BaCaAl2Si2 (space group P-6m2) was studied in PBEsol with the coupling to phonons, where its Sommerfeld coefficient γ equals 6.86 mJ/(mol K²).
Within PBEsol with the coupling to phonons, CuBe (space group Cmcm) is found to have a Sommerfeld coefficient γ of 1.52 mJ/(mol K²).
Within PBEsol with the coupling to phonons, AcThBiSb (space group R3m) is found to have a Sommerfeld coefficient γ of 6.16 mJ/(mol K²).
Within PBEsol with the coupling to phonons, Li2AgAl (space group F-43m) is found to have a Sommerfeld coefficient γ of 4.07 mJ/(mol K²).
Within PBEsol with the coupling to phonons, AsTe (space group Fm-3m) is found to have a Sommerfeld coefficient γ of 4.50 mJ/(mol K²).
Within PBEsol with the coupling to phonons, SrSn2 (space group P6_3/mmc) is found to have a Sommerfeld coefficient γ of 3.21 mJ/(mol K²).
Zr2CO (space group R-3m) was studied in PBEsol with the coupling to phonons, where its Sommerfeld coefficient γ equals 3.73 mJ/(mol K²).
Within PBEsol with the coupling to phonons, La3Yb (space group Pm-3m) is found to have a Sommerfeld coefficient γ of 27.44 mJ/(mol K²).